Calculated properties

crystal	symmetry	case	theory	remark	result
reaction Si(CF₃)F(g) + e⁻ → SiF⁺(g) + CF₃⁻(g) + e⁻	-	-	ωB97M-V//ωB97X-D3(BJ)	not checked against measurements	0 K thermochemical threshold energy 8.45 eV
CoCl on Co/Si-terminated CoSi(100) with 15.4 preadsorbed Si atoms per nm²	-	lateral cell area: 1.56 nm²	r²SCAN+rVV10//rev-vdW-DF2	the same calculation in rev-vdW-DF2 missed its lab check on clean surfaces; the surface itself rearranges; the layer rearranges into a higher form than its reference, and a lower one may exist; an adsorbed state may be short-lived; the energy of spin polarization is rev-vdW-DF2's; the layer is metastable; the slab's lower magnetic state isn't used; the clean surface's cell may differ in width	ΔE_ads relative to the clean surface (positive = weaker adsorption) -0.20 eV
adsorbed OH on Rh(111) with preadsorbed CO at 6.0 per nm²	-	lateral cell area: 1.01 nm²	optB88-vdW//rev-vdW-DF2	the same calculation in rev-vdW-DF2 missed its lab check on clean surfaces	formation energy with H₂O(g) and H₂(g) as reference states -0.10 eV; ΔE_ads relative to the clean surface (positive = weaker adsorption) -0.05 eV
monoclinic hafnium(IV) oxide	-	oxygen divacancy, charge +1, spin 1/2, on the O site with 4 Hf at a mean 2.20 Å and the O site with 3 Hf at a mean 2.08 Å, about C1 symmetry, nucleus: O with 4 Hf at 2.16 to 2.27 Å, 6.05 Å from the atom with the most spin	r²SCAN on HSE06 geometries	-	¹⁷O quadrupole coupling constant -0.95 MHz; N↑ − N↓ in the atom's Voronoi cell 0.008 electrons
amorphous In-Ga-Zn oxide (In:Ga:Zn = 4:2:3)	-	Zn atom (bonded to 4 O; 2.98 Å from the defect) at interstitial H (charge -1; as H on metal; nearest metals In at 1.8 Å, Zn at 2.3 Å, In at 2.8 Å, Zn at 3.0 Å and Zn at 3.1 Å)	HSE06 on r²SCAN geometries	such values missed their lab check; a learned potential made the glass; usually not the lowest form at this charge	C_Q(⁶⁷Zn) -14.1 MHz
the fourth transition state in the aqueous cleavage of the Si-O bond of SiF3-OSi(OH)3 (a cluster model of SiO2) by HF with H3PO4	-	3 further explicit waters, etchant at 1 mol/L, its parts already together, associative path; at this point: H transfer	B3LYP-D4/C-PCM	-	distance between the central Si and the leaving O 1.930 Å; magnitude of the imaginary vibrational frequency 187 1/cm
free-standing HfO₂ slab (parent phase: polar orthorhombic Pca21, orientation: (001), cation layers: 6)	-	polar axis c, 1×2 cell, with 2 × (OH⁻ added on the positive face and H⁺ added on the negative face), doped with 1 La for Hf and 1 F for O per 52 Å² cell, dopants in the outermost cation layer at the polarization's negative face	r²SCAN on r²SCAN+rVV10 geometries	not checked against measurements	solution energy (taking up hexagonal La2O3 and HF and giving off monoclinic HfO2 and H2O) -2.889 eV per La
wolfram	Pm3̄n, no. 223	O in an interstitial position, lowest-energy site, O coordinated by 5 W	r2SCAN	-	O vibrational energy ħω (lowest of three modes, frozen host lattice) 61 meV; O vibrational energy ħω (middle of three modes, frozen host lattice) 80 meV; energy of the highest of the three local vibrational modes of O in a frozen host lattice 80 meV
Sr(C5Me5)2 adsorbed on α-cristobalite SiO2(101) with 4.9 single silanols per nm²	-	coverage 0.61 per nm², reacted: split into SrC10H15 (on O) and C10H16 (with H from the surface, unbound), 5 Sr-C bonds opened	r²SCAN+rVV10	this method missed its lab check; other products may be lower	reactive adsorption energy from the gas (negative if exothermic) -2.40 eV
first transition state in the aqueous cleavage of the Si-Si bond of SiH2-SiH2 in the ring SiH2(SiH2)5 (a cluster model of amorphous silicon) by water	-	3 further explicit waters, in pure water, associative path; at this point: Si-O forms and 2 H transfers	ωB97M-V/SMD//B3LYP-D4	-	WBI of the Si–Si bond to the leaving group 0.95; IAO charge on the central Si atom 0.53 e; intrinsic atomic orbital (IAO) charge of the departing silicon 0.16 e; WBI of the forming Si–O bond 0.37
reaction Ru(CO)4* → Ru(CO)3* + CO* on Al-terminated RuAl(100) precovered with 3.7 C2H5 per nm²	-	lateral cell area: 1.07 nm²	harmonic transition-state theory on rev-vdW-DF2	this method missed its lab check on clean surfaces' barriers; the layer rearranges into a higher form than its reference, and a lower one may exist; may be too fast, as any rise to the separated fragments isn't counted	log10 of the probability of reaction per impinging gas molecule at 300 °C, provided the layer does not block it 0.0
Si0.5Ge0.5(100)-(2×1), with one H on each dimer atom	-	etch step (*Ge)SiH3 + H(g) → *Ge• + SiH4(g) (H• breaking the last Si-Ge back bond, from the Si side; once the site has reacted with 2 H2), at a site where one Si atom starts bonded to H at 1.48, H at 1.48, H at 1.49, Ge at 2.39 Å, 1.22 nm² cell	rev-vdW-DF2//r²SCAN+rVV10	not checked against measurements; its electronic state is in doubt; one random arrangement of the alloy	energy of the adsorbed products relative to the separated reactants, before desorption -2.01 eV; desorption energy of the volatile product 0.25 eV